Simulation summary

Sc2Ga3 [Fdd2] was studied in r²SCAN, where its bulk elastic modulus equals 89 GPa.

TlPbPmBr6 [P-31c] was studied in r2SCAN+rVV10, where its energy separation between the two highest valence bands equals 0.15 eV.

Within r2SCAN shifted to the HSE06 gap, F6 Hg1 Mg1 Pb1 [P$\bar{3}$1c] is found to have a direct absorption edge (α = 1 μm⁻¹) of 4.69 eV, a calculated onset–gap separation (E$_{onset}$ − E$_{gap}$) of 0.30 eV, a direct absorption edge (α = 10 μm⁻¹) of 4.96 eV, an absorption coefficient at 589 nm from direct transitions of 0.00 per μm and a photovoltaic efficiency limit of a 0.5 μm film from direct optical transitions of 0.0 %.

B8 Fe6 V7 [P6/m] was studied in r²SCAN, where its largest spin magnetic moment in an atom-centered sphere equals 1.64 μB.